Calculated properties

formula, symmetry, case, theory, remark, result, experimental value
Ag2MgSiO4, "I-4, no. 82", at 2 GPa, WC, doubtful, direction-averaged hole mass mh (harmonic mean) 2.277 m0, -
Rb2SiAsP, "Ima2, no. 46", -, mTASK, -, direction-averaged hole mass mh (harmonic mean) 1.075 m0, -
CTe2, "Pa-3, no. 205", -, rVV10, -, direction-averaged hole mass mh (harmonic mean) 0.594 m0; Voigt–Reuss–Hill shear modulus 3.34 GPa; Young's modulus E in the Hill approximation 9.06 GPa; elastic stiffness c11 14.35 GPa; elastic stiffness c12 8.66 GPa, -
C8H7ClO2Ru, P-1, at 4 GPa, rVV10, doubtful: the cell isn't fully relaxed, direction-averaged hole mass mh (harmonic mean) 3.064 m0, -
Y2SeO6, I-42m, -1% biaxial strain in the (110) plane, DFT-LDA, doubtful, direction-averaged hole mass mh (harmonic mean) 1.822 m0, -
CaZnAsI, "R-3m, no. 166", -, rev-vdW-DF2, -, direction-averaged hole mass mh (harmonic mean) 0.279 m0, -
Na2CuCl3, I4/mmm, -, TASK, doubtful, direction-averaged hole mass mh (harmonic mean) 3.017 m0, -
W2S3Se, "Cm, no. 8", -, rev-vdW-DF2, -, direction-averaged hole mass mh (harmonic mean) 0.746 m0, -
ScSeCl, "Pmmn, no. 59", -, rev-vdW-DF2, doubtful, direction-averaged hole mass mh (harmonic mean) 0.529 m0, -
C16H28CuN2O2, C2/c, -2.25% biaxial strain in the (100) plane, r2SCAN+D3(BJ), doubtful, direction-averaged hole mass mh (harmonic mean) 6.054 m0, -
Tl4WO5, I4, -, AM05, doubtful, direction-averaged hole mass mh (harmonic mean) 0.816 m0, -
SrSnO3, "Imma, no. 74", -2% biaxial strain in the (100) plane, r2SCAN meta-GGA, doubtful, direction-averaged hole mass mh (harmonic mean) 1.641 m0, -
Cs4CdZnGe2, C2/m, -, DFT (PBEsol), doubtful: the gap is so narrow that the bands may be inverted, direction-averaged hole mass mh (harmonic mean) 0.418 m0, -
BaLuTe2H, "P4/mmm, no. 123", -, r2SCAN meta-GGA, -, direction-averaged hole mass mh (harmonic mean) 0.386 m0; Voigt–Reuss–Hill shear modulus 27.06 GPa; Young's modulus E in the Hill approximation 67.25 GPa; elastic stiffness c11 110.8 GPa; elastic stiffness c12 25.31 GPa, -
HgGa4As4S, "R3m, no. 160", -, DFT (PBEsol), doubtful: the gap is so narrow that the bands may be inverted, direction-averaged hole mass mh (harmonic mean) 0.052 m0, -
Cs2AuH5, "I4mm, no. 107", "-3% biaxial strain in the (001) plane, other dimensions held", r2SCAN meta-GGA, -, direction-averaged hole mass mh (harmonic mean) 1.295 m0; energy difference ΔE with respect to the unstrained lattice 3.578 meV/atom; mean in-plane normal stress in the tension-positive convention -0.875 GPa, -
C6Cl2N4S2, P21/c, at 2 GPa, rVV10, -, direction-averaged hole mass mh (harmonic mean) 2.956 m0, -
3R-MoSe2, "R3m, no. 160", +2% uniaxial strain along [0001], DFT-LDA, -, direction-averaged hole mass mh (harmonic mean) 1.092 m0, "MoSe2 (phase not stated): hole mass 0.75 m_e (monolayer, spin-resolved, heavier of two spin-split valence bands)"
Ba3SSe2, "Immm, no. 71", +1.5% shear strain between [001] and [100], DFT (PBEsol), -, direction-averaged hole mass mh (harmonic mean) 0.484 m0; energy difference ΔE with respect to the unstrained lattice 0.981 meV/atom; shear stress 0.616 GPa, -
AsNS2Cl6, "Immm, no. 71", on the lattice of SbNS2Cl6, r2SCAN+D3(BJ), -, direction-averaged hole mass mh (harmonic mean) 1.514 m0, -
Mg2HgZn2Se5, "R3m, no. 160", -, DFT (PBEsol), -, direction-averaged hole mass mh (harmonic mean) 0.240 m0, -
TeAsI, "P3m1, no. 156", -, DFT-LDA, -, direction-averaged hole mass mh (harmonic mean) 0.531 m0, -
Ba2OTe, P4/nmm, -1% biaxial strain in the (001) plane, r2SCAN meta-GGA, -, direction-averaged hole mass mh (harmonic mean) 0.582 m0; median photon energy hν for optical transitions 5.908 eV; energy difference ΔE with respect to the unstrained lattice 2.421 meV/atom; mean in-plane normal stress in the tension-positive convention -1.087 GPa, -
SrPtCl6, "R-3m, no. 166", -, mTASK, -, direction-averaged hole mass mh (harmonic mean) 3.195 m0, -